Formula	Case	Theory	Remark	Result
Si3Ge (P-4m2) with Zn on 2.08% of the Si sites (7.5×10²⁰ cm⁻³)	ordered alloy, periodic array of neutral dopants, site beside 2 Si and 2 Ge, at the undoped r2SCAN lattice, site symmetry mm2, no spin-orbit coupling	TASK on r²SCAN geometries	not checked against measurements; another form is close in energy, and other methods may prefer it	Bloch character of the unfolded band at the Fermi energy 61 %; Zn band character at EF 9.8 %; band weight on replaced host atom (undoped, at FS) 1.4 %
zinc-blende SiC (3C, F-43m) with 6.25% Be substitution on the Si sublattice (3.0×10²¹ dopants/cm³)	regular array of uncharged dopant atoms, r2SCAN-optimized cell of the undoped host, site point group -43m, spin-orbit effects omitted	r2SCAN	not checked against measurements; another form is close in energy, and other methods may prefer it; the band is ill-defined at some k-points	Bloch character of the unfolded band at the Fermi energy 65 %; Be band character at EF 4.4 %; band weight on replaced host atom (undoped, at FS) 1.8 %
Ga-doped wurtzite CdS (P6₃mc) with 6.25% of the Cd sites replaced by Ga (1.2×10²¹ cm⁻³)	periodically repeated neutral impurity, at the pure host's r2SCAN+rVV10 lattice constants, SOC not included	LAK on r²SCAN geometries	not checked against measurements	Bloch character of the unfolded band at the Fermi energy 70 %; Ga band character at EF 20 %; band weight on replaced host atom (undoped, at FS) 3.0 %
F-43m InP host with manganese incorporated at 3.12% of the indium lattice positions (6.1×10²⁰ cm⁻³)	periodic array of neutral dopants, undoped r2SCAN+rVV10 lattice, site symmetry -43m, no SOC	r2SCAN	not checked against measurements	Bloch character of the unfolded band at the Fermi energy 78 %; Mn band character at EF 9.9 %; band weight on replaced host atom (undoped, at FS) 0.8 %
BAs (F-43m) with C on 6.25% of the B sites (2.3×10²¹ cm⁻³)	periodic array of neutral dopants, at the undoped r2SCAN lattice, no spin-orbit coupling	TASK on r²SCAN geometries	not checked against measurements; the band is ill-defined at some k-points	Bloch character of the unfolded band at the Fermi energy 68 %; C band character at EF 13 %; band weight on replaced host atom (undoped, at FS) 2.8 %
O-doped cubic BN (F-43m) with 1.56% of the N sites substituted (1.3×10²¹ cm⁻³)	regularly spaced neutral dopants, constrained to the pristine r2SCAN cell, no SO coupling	r2SCAN	not checked against measurements	Bloch character of the unfolded band at the Fermi energy 66 %; O band character at EF 6.4 %; band weight on replaced host atom (undoped, at FS) 0.6 %
W_Ti-doped cubic SrTiO3 (Pm-3m) at 3.7% Ti-site occupancy (6.2×10^20 cm^-3)	regularly spaced neutral dopants, constrained to the pristine r2SCAN cell, no SO coupling	TASK on r²SCAN geometries	not checked against measurements	Bloch character of the unfolded band at the Fermi energy 68 %; W band character at EF 9.8 %; band weight on replaced host atom (undoped, at FS) 3.6 %
rutile GeO2 (P42/mnm) containing 7.5×10²⁰ cm⁻³ substitutional H on O sites (1.04% site fraction)	regularly spaced neutral dopants, constrained to the pristine r2SCAN cell, no SO coupling	TASK on r²SCAN geometries	not checked against measurements	Bloch character of the unfolded band at the Fermi energy 60 %; H band character at EF 0.6 %; band weight on replaced host atom (undoped, at FS) 0.4 %
wurtzite CdSe (P63mc) with Ga on 6.25% of the Cd sites (1.1×10²¹ cm⁻³)	periodic array of neutral dopants, at the undoped r2SCAN+rVV10 lattice, no spin-orbit coupling	LAK on r²SCAN geometries	not checked against measurements	Bloch character of the unfolded band at the Fermi energy 54 %; Ga band character at EF 25 %; band weight on replaced host atom (undoped, at FS) 2.9 %